Calculations on monoclinic HfO2 of space group P21/c doped with Gd at a 6.25% cation-site fraction and F at a 3.12% anion-site fraction (fully relaxed Hf30Gd2O62F2 supercell, one special quasi-random structure) with r2SCAN+rVV10 (remark: not checked against measurements) yield a minimum pseudocubic lattice parameter of 5.127 angstrom, a b_pc (a_pc ≤ b_pc ≤ c_pc) of 5.203 angstrom and a max(a_pc, b_pc, c_pc) of 5.285 angstrom.
Calculations on a Ga atom (bonded to 4 O; 3.05 Å from the defect) at an O vacancy holding one H (charge +1; as H on metal; the missing O was bonded to 1 Ga and 2 Zn; nearest metals Ga at 1.7 Å, Zn at 2.0 Å, Ga at 3.0 Å, Zn at 3.1 Å and Ga at 3.7 Å) in low-density non-crystalline InGaZnO4 (mass density 5.53 g/cm³) with r²SCAN (remark: not checked against measurements; a learned potential made the glass; without the cell's charged background, about 0.2 eV higher per unit of positive charge; with the core hole its sign may differ) yield an initial-state Ga 1s binding energy relative to the average for gallium in the defect-free film of -0.20 eV and an initial-state Ga 1s core-level binding energy shift relative to the same atom in the defect-free structure of -0.07 eV.
With RPBE on rescaled r2SCAN geometries, we obtain for the N-O pair (interstitial N and interstitial O) in Mo (Im-3m) (108-site supercell, 2.86 Å apart, sharing 1 host neighbour, N beside 6 Mo, O beside 5 Mo) (remark: not checked against measurements; the interaction reaches far, so further shells and periodic images may matter) a binding energy (positive for attraction) of 0.417 eV.
Calculations on a free-standing 2.36 nm thick (001) film of As1 Nb1 (I41md) (16 atomic layers thick, inequivalent surfaces, Nb termination on top) with r²SCAN (remark: magnetic here, unlike the bulk, perhaps spuriously) yield a relaxed interlayer spacing d_1,2 (layers numbered from the top) of 0.762 angstrom, a relaxed interlayer spacing d_2,3 (layers numbered from the top) of 2.009 angstrom and a relaxed interlayer spacing d_3,4 (layers numbered from the top) of 0.979 angstrom.
Calculations on HfCl4 adsorbed on bare α-quartz SiO2(0001) with siloxane-bridge termination (adsorbed as the whole molecule, 0.70 per square nanometre) with CCSD(T)-corrected RPA+rSE//r2SCAN+rVV10 (remark: not checked against measurements) yield an adsorption energy, negative when adsorption is favourable of -0.35 eV.
With PBEsol, we obtain for V_O in an Mo(110)/m-HfO2(010)/Mo(110) stack with 5.6 extra O atoms per nm² (N = 9.4×10¹³ cm⁻², 1.7 Å from the electrode's outermost plane at interface 2, site with 2 Hf and 2 Mo bonds) (remark: one site in one model) a number of electrons the electrode gains from the defect, from Bader analysis of 0.81.
With optB88-vdW//r2SCAN+rVV10, we obtain for tricarbonyl(trimethylenemethane)ruthenium adsorbed on a full inhibitor layer of (dimethylamino)trimethylsilane (bound by SiMe3(NMe2) → SiC5H14N* + ½ H2; 1.9 per nm²), less one molecule per cell, on bare Ru(0001) (1.57 nm² cell) (remark: not checked against measurements) a molecular E_ads, negative for exothermic adsorption of -3.19 eV.
Calculations on polar orthorhombic (Pca21) Hf0.5Zr0.5O2 with Zn on 6.25% of the cation sites and compensating vacancies on 3.12% of the O sites (stress-free, one quasi-random Hf15Zr15Zn2O62 cell) with r2SCAN+rVV10 (remark: not checked against measurements) yield a mean optical dielectric constant of 4.81.
With r2SCAN + harmonic transition-state theory, we obtain for near-interface oxygen vacancy in a-HfO2/a-Al2O3 (5.0 Å into the amorphous Al2O3 from interface 1, total charge +2, reaction: H in the O vacancy + H on a nearby anion → the vacancy + H2) (remark: one path at one site in one model; only H's modes are counted, with one too many at the saddle; no tunnelling; not checked against measurements) a KIE (k_H/k_D) of the forward reaction at 125 °C of 1.3, a KIE (k_H/k_D) of the forward reaction at 400 °C of 1.1, a ratio of reverse rate constants for H and D, k_r(H)/k_r(D), at 125 °C of 1.8 and a ratio of reverse rate constants for H and D, k_r(H)/k_r(D), at 400 °C of 1.4.
Calculations on the gas-phase addition WOCl4 + H2 → WH(OH)Cl4 with r2SCAN-D4//ωB97X-D3(BJ) (remark: not checked against measurements) yield a 298 K activation enthalpy for the singlet channel measured from the separated-reactant asymptote of 183.4 kJ/mol.
Calculations on the CHCC(O)CHC* fragmentation step giving CCHCO* + CHC* on an Ir(211) slab with harmonic transition-state theory on rev-vdW-DF2 (remark: this method missed its lab check on barriers) yield a log10 k_fwd (s⁻¹) at 200 °C of 3.0, a log10 k_fwd (s⁻¹) at 300 °C of 4.8, a log10 k_fwd (s⁻¹) at 400 °C of 6.1 and a 300 °C reverse rate constant per site at unit coverages, log10(k/s⁻¹) of -2.7.
Calculations on N2H4 adsorption on Si(100)-2×1 with a single H on each atom of every dimer (adsorbed as the whole molecule, 0.85 per square nanometre) with ωB97M-V//r2SCAN+rVV10 (remark: not checked against measurements) yield an adsorption energy, negative when adsorption is favourable of -0.34 eV.
Calculations on Ge:Ga (Fd-3m, [Ga] = 3.4×10²⁰ cm⁻³, 0.781% of Ge sites) (non-SOC calculation, ordered array of neutral impurities, host at its undoped r2SCAN lattice constants, conduction band edge defined at L) with LAK on r2SCAN geometries (remark: the same calculation in HSE06 missed its lab check) yield a calculated host band gap change from the same number of free holes alone (jellium countercharge, no dopant atoms) of 0.002 eV, an upward shift of the absorption onset energy (pristine host, same hole density, uniform neutralising background) of 0.408 eV, an optical mass of the pristine host at the same hole density with compensating jellium of 0.279 mₑ and an unscreened plasma energy of the undoped host at the same hole concentration with a jellium background of 1.30 eV.
With one-shot HSE06 on r2SCAN+rVV10 orbitals and geometries, we obtain for a vacuum-separated ZrO2 (001) slab containing 2 cation planes and constructed from the non-centrosymmetric orthorhombic structure (space group Pca2_1) (polarization along c, 1 OH⁻ adsorbed on the positive surface and 1 H⁺ on the negative surface per 27 Å² cell) (remark: this method missed its lab check; it may have no barrier to the lower form; sensitive to the arrangement of H; only metastable; the k-mesh can miss a band edge) a bulk-referenced ionization potential of the positively polarized surface of 7.67 eV and an ionization energy from the bulk VBM at the negative polar surface of 7.38 eV.
With ωB97M-V//ωB97X-D3(BJ), we obtain for gaseous GeH2(SMe) (name: dihydrido(methanethiolato)germanium) (remark: not checked against measurements) an AIE of 7.00 eV.
Calculations on B on Si's site in beta-Si3N4 (P63/m) (charge 0, Cs symmetry, local vibrational mode: the 2nd highest of 2, in a phonon gap) with r²SCAN (remark: its lab check passed, but had no case like this) yield a harmonic wavenumber ν̃ of 823 1/cm and a harmonic wavenumber for a supercell of 84 lattice sites with single-k-point sampling of 818 1/cm.